1. Si3C2Ge [P6_3mc, #186]: PET-OMat-S (machine-learned potential) second-order elastic constant C44 56.05 GPa
2. NiAs-type NiTe, ε = -3% along [0001], all other strain components zero: PBEsol (remark: without LO-TO splitting) highest optical phonon frequency at Γ 254 cm-1
3. Sn2GeSi [P3m1, #156], ε_biax = +1.5% in the (0001) plane: LDA mean atomic volume 27.2 Å^3/atom
4. Li2GaAlO4 [C2/m, #12], ε_biax = +1.5% in the (010) plane: PET-OMAD-S+D3(BJ) (machine-learned potential) energy relative to the unstrained structure 3.598 meV atom⁻¹, average in-plane stress (tensile positive) 4.584 GPa
5. CsBaNiO3 [Cmce, #64]: PBE+U highest spin moment of any atom 1.970 μ_B
6. GaAl5As6 [P3m1]: HSE06@PBE computed lowest direct band-gap energy E_dir 1.927 eV
7. TaNbW2 [C2/m, #12], ordered, space group C2/m, 44% unlike pairs: PBE near-Fermi-level density of states (DOS, window half-width ≈ 0.4 eV) 0.718 states/eV per atom, energy relative to the P2/m ordering -3.344 meV atom⁻¹
8. HfZr2TiO8 [P2]: GLLB-SC conduction-band effective mass 1.25 m₀
9. Hf2ZrTiO8 [Pmm2, #25]: PBE E_f -3.31 eV atom⁻¹
10. Ge3Si [P-4m2], -3% biaxial strain in the (100) plane: LDA computed band-gap energy 0.00 eV
11. InAuAl2P4 [Pmm2, #25]: GFN1-xTB (tight binding) mean atomic volume 22.6 Å^3/atom
12. Mg6LuSc [P-6m2]: rVV10 E_f -0.03 eV atom⁻¹
13. Cd7Ge [P4/mmm, #123]: MACE-MPA-0 (machine-learned potential) mean atomic volume 22.4 Å^3/atom
14. PdS2 [Pbca, #61], +1.6% biaxial strain in (010), no Poisson relaxation: optB88-vdW near-Fermi-level density of states (DOS, window half-width ≈ 0.4 eV) 0.193 states/eV per atom
15. Hf3ZrO8 [Pmm2, #25]: PBE mean atomic volume 11.3 Å^3/atom
16. MnS [R-3m, #166]: PBEsol length of lattice vector a 3.579 Å, c 8.651 Å, density 4.517 g cm⁻³, mean nearest-neighbour distance 2.519 Å, minimum first-shell coordination distance d_min of S 2.519 Å, maximum distance from S to its first-shell neighbors 2.519 Å [lab value: MnS (α, Fm-3m): density 4.03 g/cm³ (pycnometric or direct)]